Computed values

1. [RhCl(PF3)2]2 + O3 + H2 thermal ALD of Rh on an Rh(100) substrate, reactants dosed in the order listed, doses: 10 Pa for 2 s then 100 Pa for 10 s then 100 Pa for 10 s, with 5 s purges: a mean-field microkinetic model on rev-vdW-DF2 (worse than guessing on published processes) (remark: this model missed its lab check; saturation is unsure, as dense layers rebuild the surface; by-products leave only because the model's crowding weakens their binding; self-limited growth) net growth per cycle (GPC) of Rh at 100 °C 7.3 atoms/nm², net growth per cycle (GPC) of Rh at 300 °C 7.2 atoms/nm², net growth per cycle (GPC) of Rh at 400 °C 8.6 atoms/nm²